Calculated properties

formula; space group; case; functional; Seebeck coefficient at 900 K (doping 1e+18 per cm³) [μV/K]; Seebeck coefficient at 900 K (doping 1e+19 per cm³) [μV/K]; Seebeck coefficient at 900 K (doping 1e+20 per cm³) [μV/K]; Seebeck coefficient at 900 K (doping 1e+21 per cm³) [μV/K]
hexagonal ZrS2; P63mc; conduction electrons; HSE06+SOC; -777; -579; -381; -186
α-BeI2; Ibam; holes; r2SCAN+SOC; 716; 518; 325; 156